{"compound": "clean GaP(110)", "system": "neutral B atom on Ga's site, 1.25 nm² cell", "method": "RPBE//r2SCAN+rVV10", "remark": "r2SCAN+rVV10 missed its lab check", "surface segregation energy from the 6th atomic layer, negative if favorable [eV]": -0.06, "segregation energy from the 6th to the 2nd atomic layer, negative if favorable [eV]": -0.09, "ΔE_seg from layer 6 to layer 3, negative when the atom prefers layer 3 [eV]": -0.08, "fourth-layer segregation energy, referenced to the sixth layer, negative if favourable [eV]": -0.02}